First-principles data

We ran hybrid DFT (HSE06) on zinc-blende BeSe (space group F-43m) (+2.4% biaxial strain in the (111) plane) and found that its volume per atom is 17.7 Å^3/atom.